Calculated properties

hexagonal gallium nitride, +0.5% axial strain in the [11-20] direction | DFT-PBEsol | unit-cell parameter a 3.183 Å | c-axis lattice parameter 5.181 Å | density 6.098 g/cm³ | mean NN distance 1.946 Å | minimum first-shell distance around N 1.946 Å | longest N bond length in the first coordination shell 1.953 Å; vs lab value: unstrained GaN (P63mc): a = 3.189, c = 5.185 Å (300 K), density 6.1 g/cm³ (298 K)
FeCoNi$_{2}$ intermetallic (Pmm2), uniaxially strained by +1% along [001], zero transverse strain | optB86b-vdW | total magnetic moment per atom 1.36 μ_B/atom
C$_{4}$PbSi$_{3}$ (P3m1) | DFT-PBEsol (remark: without LO-TO splitting) | highest phonon wavenumber at q = 0 (without LO–TO splitting) 892 cm⁻¹
gray selenium (Se), -1% axial strain in the [0001] direction | PBEsol+D3(BJ) | hole effective mass (harmonic mean over directions) 0.216 m_0; vs lab value: unstrained Se (trigonal, P3121): hole mass 1.4 m_e (density-of-states)
Mn2SSe (P-6m2), at 5 GPa | DFT-PBEsol | total magnetic moment per atom 0.00 μ_B/atom
GeN$_{4}$SiZn$_{2}$ (Pc) | mBJ | hole effective mass (harmonic mean over directions) 1.248 m_0
lithium nickel carbide Li$_{3}$NiC$_{4}$ (Immm) | PET-OMat-S (machine-learned potential) | average volume per atom 10.1 Å3/atom
Ge$_{5}$Si$_{5}$Ta$_{2}$W$_{3}$ (Cm), -3.6% axial strain in the [010] direction | DFT-PBEsol | average volume per atom 14.1 Å3/atom
NiCu (Fdd2) | LAK | total magnetic moment per atom 0.29 μ_B/atom
barium titanium tin oxide Ba$_{2}$TiSnO$_{6}$ (Fm-3m) | rigid-ion Morse (force field) | average volume per atom 13.4 Å3/atom
yttrium lutetium fluoride YLuF$_{6}$ (P2/m) | DFT-PBEsol | Hill shear modulus 43.88 GPa | VRH Young's modulus 112.8 GPa | polycrystalline Poisson's ratio ν (Hill average) 0.286 | speed of sound (longitudinal, polycrystalline) 5.127 km/s | v$_{t}$ (polycrystal) 2.807 km/s
MgZnO2 (P3m1) | MACE-MPA-0 (machine-learned potential) | average volume per atom 9.9 Å3/atom